crystal  symmetry  system  method  remark  result
In1 S1  Pnnm, no. 58  Fe<sub>S</sub>, 1 in 16  DFT (r2SCAN)  -  substitution energy E<sub>sub</sub> 4.0 eV
Ag1 Sn1 Te3 Y1(0 0 1) surface  P2<sub>1</sub>/m, no. 11  9.4 Å film  vdW-DF2  doubtful: it includes the strain energy of another functional's geometry  specific surface energy 0.2 J/m^2
Fe2Al  I41/amd  -  PET-OMat-S (machine-learned potential)  doubtful: the cell is unstable against strain in DFT  bulk modulus 137 GPa
Ta2Sn  I4/mmm  (101) surface, 9.8 Å film  hybrid DFT (HSE06)  -  vacuum work function 3.3 eV
PrCrO4  I41/amd  -  DFT (PBEsol)  -  electronic density of states near the Fermi level (within about 0.4 eV) 1.287 states/eV per atom; spin polarization near E<sub>F</sub> 98.22 %; largest on-site spin moment 1.744 Bohr magnetons
Ge1 Ni1 Zr1(1 0 0) surface  Pnma, no. 62  9.8 Å film  hybrid DFT (HSE06)  -  electronic density of states near the Fermi level (within about 0.2 eV) 0.360 states/eV per atom
Ni5 Pt6 Si1  Cmmm, no. 65  -  r2SCAN+rVV10  -  net magnetic moment μ 0.5 μB/atom
Li4GeO4  Cmcm  -  hybrid DFT (HSE06)  -  calculated band gap 6.1 eV
Co1 Ge1 La1 Pb1 Si1  Imm2, no. 44  -  MACE-MPA-0 (machine-learned potential)  -  arithmetic mean of the Voigt and Reuss shear moduli 17.10 GPa; E<sub>Hill</sub> 47.54 GPa; mixing energy relative to LaCoGe<sub>2</sub>Si and LaCoPb<sub>2</sub>Si in the I4mm structure 73.55 meV atom⁻¹; Poisson's ratio (Voigt–Reuss–Hill average) 0.390; polycrystalline longitudinal sound velocity 3.448 km/s; polycrystalline transverse sound velocity 1.462 km/s
cementite-type Cr<sub>3</sub>C(0 1 0) surface  -  9.9 Å film  DFT (PBEsol)  -  vacuum work function 4.2 eV
Mo4 Pd5 Pt3  C2, no. 5  -  vdW-DF-C09  doubtful: it includes the strain energy of another functional's geometry  ΔH<sub>f</sub> -0.2 eV atom⁻¹
CdCl2-type MgCl<sub>2</sub>  -  two-dimensional crystal, 1 layer  HSE06+BSE  -  binding energy E<sub>bind</sub> of the lowest momentum-direct exciton 1.844 eV; lowest dipole-allowed exciton energy 5.654 eV